[HISS] RuCoNi2 (P-6m2, #187), (11-20) face, film 3.8 angstroms in thickness: calculated Eg = 0.00 eV
[r²SCAN+rVV10] Pb2CdSTe2 (P-3m1, #164), (11-20) face, film 13.0 angstroms in thickness (remark: doubtful: the cells may differ in a second way, such as a distortion that only some of them made, so their differences needn't come from the stated change): surface energy per unit area = 0.41 J m-2
[HSE06] In4GaAl3N8 (Pm, #6): calculated widest gap in the density of states around EF = 2.070 eV, calculated E_gap (HOMO-LUMO) = 2.070 eV
[PET-OMat-S (machine-learned potential)] LaCeNi2Bi2 (P-4m2, #115): mixing energy relative to LaNiBi and CeNiBi in the F-43m structure = -7.206 meV per atom
[rMS-RPBEl] Ru4PdSi5 (P4/mmm): calculated Eg = 0.00 eV
[LAK] CsRbIn2Br4 (C2, #5) (remark: doubtful: it includes the strain energy of another functional's geometry): formation energy per atom = -1.59 eV/atom
[HSE06] VMo11, (001)-cut slab, approx. thickness: 13 Å, orientation: {110} (parent cubic basis): workfunction = 4.59 eV
[GLLB-SC] Ga2GeTe (I-42d, #122): calculated Eg = 0.66 eV